We ran r2SCAN+rVV10 on LiBa3Rh (space group P63/mmc) and found that its r2SCAN product of volumetric thermal expansion coefficient and isothermal bulk modulus at 300 K is 0.81 MPa/K.
When Sc2CuHg (space group Fm-3m) is calculated with r2SCAN, the r2SCAN product of volumetric thermal expansion coefficient and isothermal bulk modulus at 300 K is 3.69 MPa/K.
We ran r2SCAN on potassium tricyanomethide (KC4N3) (space group R-3c, rhombohedral) and found that its r2SCAN product of volumetric thermal expansion coefficient and isothermal bulk modulus at 300 K is 1.51 MPa/K.
When LiNb4S8 (space group R3m, rhombohedral) is calculated with r2SCAN, the r2SCAN product of volumetric thermal expansion coefficient and isothermal bulk modulus at 300 K is 1.32 MPa/K.
When scheelite calcium tungsten oxide is calculated with r2SCAN, the r2SCAN product of volumetric thermal expansion coefficient and isothermal bulk modulus at 300 K is 2.94 MPa/K.
We ran r2SCAN+rVV10 on CuMgScS3 (space group R3m) and found that its r2SCAN product of volumetric thermal expansion coefficient and isothermal bulk modulus at 300 K is 3.33 MPa/K.
When AlRuReO6 (space group P42nm) is calculated with r2SCAN, the r2SCAN product of volumetric thermal expansion coefficient and isothermal bulk modulus at 300 K is 3.15 MPa/K.